Computed values

DFT (PBEsol) run on NbSi5C3Ge3 (space group P3m1), +3.6% biaxial strain in the (0001) plane, other dimensions held finished: theoretical energy band gap = 0.00 eV
DFT-LDA run on tetragonal Cd6ZnS7 (space group #119), (110) biaxial strain, ε = -2% finished: lattice strain perpendicular to the (110) planes = 2.901 %
HSE06@PBE run on rhombohedral Sn2SeS3 (space group #166) finished: theoretical direct gap E_g,dir = 1.516 eV
DFT-LDA run on alpha-SnS (space group Pnma) finished: Debye temperature from elastic constants = 263.8 K [measured: Debye temperature = 270 K (orthorhombic, 80 K)]
DFT-LDA run on monoclinic HfZrSi2O8 (space group #3) (remark: doubtful) finished: directional harmonic mean hole mass ⟨1/m_h*⟩⁻¹ = 1.991 m₀
DFT (PBEsol) run on orthorhombic LaFeO3 (lanthanum ferrite) (space group #74), under 3 GPa finished: degree of spin polarisation around E_F = -60.34 %, largest on-site spin moment = 2.495 μB, enthalpy difference with respect to the R-3c structure = 0.070 meV/atom [measured: LaFeO3 (Pnma) at ambient pressure: ordered moment = 4.6 μB (for Fe)]
MACE-MPA-0 (machine-learned potential) run on rhombohedral PbSnSTe (space group #160) finished: volume = 30.6 A^3/atom
DFT (PBEsol) run on GaTe, sheet, -2.4% biaxial strain in its plane (remark: without LO-TO splitting) finished: highest phonon wavenumber at q = 0 (without LO–TO splitting) = 291 cm^-1
DFT (PBEsol) run on tetragonal SrHfBi2Sb4 (space group #123), under 1 GPa finished: ΔV/V = -1.571 %
r2SCAN+D3(BJ) run on orthorhombic In2GaAlSb4 (space group #25) finished: lowest ω_opt(Γ) (< 0 if imaginary) = 41.98 cm^-1
DFT (PBEsol) run on AlVTe4, nanosheet, biaxial in-plane strain ε = +1.6% finished: mean nearest-neighbor separation = 2.721 angstrom, vertical distance between the top and bottom atoms = 3.454 angstrom, min. V–1NN distance = 2.681 angstrom, first-shell V bond distance (max.) = 2.746 angstrom
DFT (PBEsol) run on NbSe2F (space group P212121) finished: electron effective mass m* = 0.64 m₀